DFT results

CuBe₂GaTe₄ in I4̄2m by r2SCAN+rVV10 => bulk modulus K 60 GPa
chalcopyrite lithium gallium ditelluride by r2SCAN+rVV10 => bulk modulus K 31 GPa
ScPd8 in I4/mmm by r2SCAN+rVV10 => bulk modulus K 183 GPa
ZrNiBC in P4/nmm by r2SCAN => bulk modulus K 227 GPa
BaAlSiH in P3m1 by r2SCAN => bulk modulus K 53 GPa
Sc₄BSe₃ in R3̄m by r2SCAN+rVV10 => bulk modulus K 85 GPa
Zn₃CoFe₈O₁₆ in P4̄m2 by r2SCAN+U => bulk modulus K 184 GPa
Lu₃As₂Se in P3̄m1 by r2SCAN+rVV10 => bulk modulus K 89 GPa
Sc₂PdGe in Fm3̄m by r2SCAN => bulk modulus K 107 GPa
Cs₂CuAuBr₆ in I4/mmm by r2SCAN+rVV10 => bulk modulus K 19 GPa
CrGeO4 in I41md by r2SCAN+U => bulk modulus K 255 GPa
La₆P₂Se₃S in C2/m by r2SCAN => bulk modulus K 75 GPa